Computed values

Calculations on YMg4Pt5 [P4/mmm] with r²SCAN yield a principal component of the electric field gradient at the yttrium site of 1.34 ×10²¹ V/m² and a ηQ(Y) of 0.00.

With r²SCAN, we obtain for RbTb(SeO4)2 [P-3] a principal component of the electric field gradient at the rubidium site of 2.79 ×10²¹ V/m², a ηQ(Rb) of 0.00, a magnitude of the Rb quadrupole coupling constant of 9.01 MHz, a highest zero-field quadrupole resonance frequency of the Rb nuclei of 4.50 MHz, a principal component of the electric field gradient at the selenium site of -6.70 ×10²¹ V/m² and a ηQ(Se) of 0.00.

Calculations on BaCuO2 (barium cuprate) [Cmcm] with r²SCAN yield a principal component of the electric field gradient at the barium site of -8.51 ×10²¹ V/m², a ηQ(Ba) of 0.91, a magnitude of the Ba quadrupole coupling constant of 48.6 MHz, a highest zero-field quadrupole resonance frequency of the Ba nuclei of 27.5 MHz, a principal component of the electric field gradient at the copper site of 3.67 ×10²¹ V/m² and a ηQ(Cu) of 0.98.

Calculations on Sr2AgBi2 [C2/m] with r2SCAN+rVV10 yield a principal component of the electric field gradient at the silver site of 6.60 ×10²¹ V/m² and a ηQ(Ag) of 0.91.

With r²SCAN, we obtain for PdHfF6 [Fm-3m] a principal component of the electric field gradient at the palladium site of 0.00 ×10²¹ V/m², a principal component of the electric field gradient at the hafnium site of -0.053 ×10²¹ V/m², a ηQ(Hf) of 0.00, a magnitude of the Hf quadrupole coupling constant of 4.35 MHz, a highest zero-field quadrupole resonance frequency of the Hf nuclei of 0.933 MHz and a principal component of the electric field gradient at the fluorine site of 9.54 ×10²¹ V/m².

With r2SCAN+rVV10, we obtain for CsAgZnS2 [Cmme] a principal component of the electric field gradient at the cesium site of 2.24 ×10²¹ V/m², a ηQ(Cs) of 0.68, a magnitude of the Cs quadrupole coupling constant of 0.186 MHz, a highest zero-field quadrupole resonance frequency of the Cs nuclei of 0.038 MHz, a principal component of the electric field gradient at the silver site of -22.8 ×10²¹ V/m² and a ηQ(Ag) of 0.36.

Calculations on BaAg2HfF8 [P2/m] with r²SCAN yield a principal component of the electric field gradient at the silver site of 10.4 ×10²¹ V/m², a ηQ(Ag) of 0.15, a principal component of the electric field gradient at the barium site of -15.1 ×10²¹ V/m², a ηQ(Ba) of 0.37, a magnitude of the Ba quadrupole coupling constant of 86.0 MHz and a highest zero-field quadrupole resonance frequency of the Ba nuclei of 44.0 MHz.

With r²SCAN, we obtain for Cu10ZnAl6 [P-31m] a principal component of the electric field gradient at the zinc site of 1.68 ×10²¹ V/m², a ηQ(Zn) of 0.00, a magnitude of the Zn quadrupole coupling constant of 4.95 MHz, a highest zero-field quadrupole resonance frequency of the Zn nuclei of 1.48 MHz, a principal component of the electric field gradient at the aluminum site of 1.31 ×10²¹ V/m² and a ηQ(Al) of 0.69.